Calculated properties

At the r²SCAN level, Na2CuP (No. 63) (at 300 K) shows a cubic forces at classical thermal displacements percent of harmonic of 24, a four phonon percent of heat carrying phonons scattering of 12 and a tunnelling percent of conductivity of 7.

At the r²SCAN level, KMgBO3 (P213) shows a mean on site force constant (K) of 46 N/m, a mean on site force constant (Mg) of 167 N/m, a mean on site force constant (B) of 665 N/m and a mean on site force constant (O) of 314 N/m.

At the r2SCAN+U level, NiSnO3 (R3c) (at 600 K) shows a lattice thermal conductivity within one 100 nm grain (a) of 5.3 W/(m K), a lattice thermal conductivity within one 100 nm grain (b) of 5.3 W/(m K) and a lattice thermal conductivity within one 100 nm grain (c) of 5.7 W/(m K).

According to r²SCAN, AgZn2GaSe4 (No. 121) has a largest longitudinal e of 0.04 C/m², a largest longitudinal d of 0.6 pC/N, a largest shear d of 2.0 pC/N, a size of hydrostatic d of 0.0 pC/N, a largest longitudinal g of 7.1 mV m/N and a largest thickness coupling k2 of 0.0 %.

At the r²SCAN level, Mg2HgS3 (Fdd2) shows a static permittivity of 9.3.

According to HSE06 + SOC, conduction-band electrons in HfZrTiNi2Pd2As4 (No. 6) has a Seebeck coefficient at 300 K (doping 1e+18 per cm³) of 0 μV/K, a Seebeck coefficient at 300 K (doping 1e+19 per cm³) of -1 μV/K, a Seebeck coefficient at 300 K (doping 1e+20 per cm³) of -10 μV/K and a Seebeck coefficient at 300 K (doping 1e+21 per cm³) of -35 μV/K.

At the r²SCAN level, La4RuCd (No. 216) shows a bulk modulus of 49 GPa.

At the r²SCAN level, the Zr 3d core level of ZrSe3 (Cmcm) (reference: zirconium, in space group 194) shows a binding energy from the valence band top of 180.04 eV, a binding energy shift of 1.24 eV, an initial state part of the shift of 0.58 eV and a screening part of the shift of 0.66 eV.

At the r2SCAN+rVV10 level, osmium tetrachloride (No. 65) shows a percent change of axes for 1 percent of volume (a) of 0.28, a percent change of axes for 1 percent of volume (b) of 0.66 and a percent change of axes for 1 percent of volume (c) of 0.06.

According to r2SCAN+rVV10 and r2SCAN, ordered CdTe0.2S0.8 (No. 119) has a mean longitudinal polar phonon of 33 meV.

At the r2SCAN+U level, CsMn2V2O7Cl (No. 28) shows a vibrational free energy (50 K) of 61 meV/atom, a vibrational free energy (100 K) of 57 meV/atom, a vibrational free energy (200 K) of 43 meV/atom, a vibrational free energy (298 K) of 20 meV/atom, a vibrational free energy (600 K) of -88 meV/atom and a vibrational free energy (1000 K) of -285 meV/atom.

At the r²SCAN level, KZn4Sb3O12 (No. 146) (remark: signs depend on the cell's orientation) shows a piezoelectric stress coefficient (e11) of -0.37 C/m², a piezoelectric stress coefficient (e14) of -0.05 C/m², a piezoelectric stress coefficient (e15) of 0.06 C/m², a piezoelectric stress coefficient (e22) of 0.20 C/m², a piezoelectric stress coefficient (e31) of 0.09 C/m² and a piezoelectric stress coefficient (e33) of -0.06 C/m².